First-principles data

## GeSb2S4 (I-4m2)
GGA-PBEsol results
formation energy from the elements: -0.2 eV atom⁻¹